First-principles data

Compound, System, Functional, Remark, Result
oxygen vacancy near the interface of germanium (001) with HfO₂, "0.4 Å into the amorphous HfO2 from interface 1, the upper (001) face of Ge against HfO2, at a site bonded to 2 Ge + 1 Hf", TASK, one site in one model; includes a wider rearrangement of the stack; the same calculation in HSE06 missed its lab check, "effective electron correlation energy, U_eff, of the defect in charge state -1 -0.50 eV"
a-HfO₂/a-Al₂O₃ interface with a nearby oxygen vacancy, "0.9 Å into the amorphous Al2O3 from interface 1, at a site bonded to 2 Al + 1 Hf", TASK, one site in one model; a lower structure may be missing; the same calculation in HSE06 missed its lab check, "effective electron correlation energy, U_eff, of the defect in charge state +1 -0.60 eV"
interstitial O near the interface of SiO2 on the polar faces of 4H-SiC (model 3), "1.0 Å into the amorphous SiO2 from interface 1, the Si face, (0001), of 4H-SiC against SiO2, bonded to 2 Si at charge 0, bonded to 2 Si at charge -2", DFT-r2SCAN, one site in one model; its rebonding leaves an atom further out short of a bond; the defect moves or rebonds away from this site; the same calculation in HSE06 missed its lab check, "effective electron correlation energy, U_eff, of the defect in charge state -1 -1.04 eV"
an O vacancy near the interface of orthorhombic HfO2(100) on amorphous SiO2, "0.3 Å into the orthorhombic HfO2 from interface 2, at a site bonded to 2 Hf + 1 Si", TASK, one site in one model; the same calculation in HSE06 missed its lab check, "effective electron correlation energy, U_eff, of the defect in charge state -1 0.16 eV"
interstitial O atom near the interface of Al₂O₃ with GaN(0001), "0.0 Å into the GaN from interface 2, the N face, (000-1), of GaN against Al2O3, bonded to 3 Ga at charge +2, bonded to 3 Al at charge -2", DFT-HSE06, one site in one model; not converged with the cell's size; its depth differs with its charge; this method missed its lab check, "effective electron correlation energy, U_eff, of the defect in charge state -1 -1.51 eV"
O₂ as a molecular interstitial in an amorphous oxide with cation composition Ga:Zn = 5:1, "at a site beside a void where it rests at charge 0 as a triplet O2 molecule, with O bonded to no metal, and O bonded to no metal", HISS, "a learned potential made the glass; not checked against measurements, and a related check on crystals missed; one site in one model", effective U of the defect 0.65 eV
interstitial Si near the interface of HfO2/SiO2 on Si(001), "2.2 Å into the amorphous SiO2 from interface 2, the first interface of SiO2 with HfO2, bonded to 4 O at charge +2, bonded to 2 O at charge 0", DFT-r2SCAN, one site in one model; includes a wider rearrangement of the stack; the defect moves or rebonds away from this site; not converged with the cell's size; its depth differs with its charge; the same calculation in HSE06 missed its lab check, "effective electron correlation energy, U_eff, of the defect in charge state +1 -0.85 eV"
interstitial O near the interface of Al2O3 on As-terminated In0.5Ga0.5As(001), "0.4 Å into the In0.5Ga0.5As from interface 1, the upper As-terminated (001) face of In0.5Ga0.5As against Al2O3, bonded to 3 Al at charge 0, bonded to 3 Al at charge -2", DFT-HSE06, one site in one model; the defect moves or rebonds away from this site; its depth differs with its charge; this method missed its lab check, "effective electron correlation energy, U_eff, of the defect in charge state -1 1.34 eV"
interstitial H atom near the interface of HfO₂ with GaAs(110), "6.2 Å into the GaAs from interface 2, the lower (110) face of GaAs against HfO2, bonded to 1 As + 1 Ga at charge +1, bonded to 1 Ga at charge -1", TASK, one site in one model; its depth differs with its charge; the same calculation in HSE06 missed its lab check, "effective electron correlation energy, U_eff, of the defect in charge state 0 -1.04 eV"
P on In's site near the interface of Al2O3 on In-terminated InP(001), "0.9 Å into the InP from interface 1, the upper cation-terminated (001) face of InP against Al2O3, at a site bonded to 2 O + 2 P", DFT-HSE06, one site in one model; includes a wider rearrangement of the stack; not converged with the cell's size; a charge may be bound only by the small cell; this method missed its lab check, "effective electron correlation energy, U_eff, of the defect in charge state 0 0.97 eV"
Mo vacancy (V_Mo) close to the interface between amorphous HfO₂ and the underlying monolayer MoS₂, "3.1 Å into the monolayer MoS2 from interface 2, at a site bonded to 6 S", HISS, one site in one model; the carrier is trapped on other atoms nearby; not converged with the cell's size; the same calculation in HSE06 missed its lab check, "effective electron correlation energy, U_eff, of the defect in charge state 0 -0.39 eV; effective electron correlation energy, U_eff, of the defect in charge state -1 0.60 eV; effective electron correlation energy, U_eff, of the defect in charge state -2 0.63 eV"
V_N defect in the interface region of HfO₂ on GaN(0001), "1.5 Å into the GaN from interface 1, the Ga face, (0001), of GaN against HfO2, at a site bonded to 4 Ga", DFT-r2SCAN, one site in one model; not converged with the cell's size; the same calculation in HSE06 missed its lab check, "effective electron correlation energy, U_eff, of the defect in charge state -1 1.08 eV; effective electron correlation energy, U_eff, of the defect in charge state -2 0.01 eV"
Al vacancy near the interface of SiO₂ on the polar faces of Al₀.₂₅Ga₀.₇₅N, "5.8 Å into the Al0.25Ga0.75N from interface 1, the metal face, (0001), of Al0.25Ga0.75N against SiO2, at a site bonded to 4 N", DFT-HSE06, one site in one model; not converged with the cell's size; an unsure charge correction; this method missed its lab check, "effective electron correlation energy, U_eff, of the defect in charge state -2 0.41 eV"
single germanium vacancy near the boundary between SiO₂ and (110) Si₀.₇₅Ge₀.₂₅ pseudomorphically strained to silicon, "6.8 Å into the Si0.75Ge0.25 from interface 1, at a site bonded to 1 Ge + 3 Si", HISS, one site in one model; a nearby site is lower; a lower state of another sort isn't counted; the same calculation in HSE06 missed its lab check, "effective electron correlation energy, U_eff, of the defect in charge state -1 0.20 eV"
a-La₂O₃/a-SiO₂ interface with a nearby oxygen vacancy, "4.1 Å into the amorphous La2O3 from interface 1, at a site bonded to 4 La", DFT-r2SCAN, one site in one model; a lower electronic state wasn't relaxed; a nearby site is lower; a lower state of another sort isn't counted; not converged with the cell's size; a lower structure may be missing; the same calculation in HSE06 missed its lab check, "effective electron correlation energy, U_eff, of the defect in charge state +1 0.98 eV"
sulfur on the oxygen site near the a-Al₂O₃/1L-MoS₂ interface, "3.6 Å into the amorphous Al2O3 from interface 1, at a site bonded to 3 Al", HSE06+D3(BJ), one site in one model; includes a wider rearrangement of the stack; not converged with the cell's size; this method missed its lab check, "effective electron correlation energy, U_eff, of the defect in charge state +1 -0.58 eV"